{"compound": "bare tungsten(110)", "system": "butanal adsorbed, 1.13 nm² supercell", "method": "r2SCAN+rVV10", "nearest-neighbor distance from the molecule's O to surface W [angstrom]": 2.07, "nearest-neighbor distance from the molecule's C to surface W [angstrom]": 2.24, "percentage elongation of the most stretched C-O bond of the adsorbate [%]": 20, "Bader charge of the adsorbate [e]": -1.05}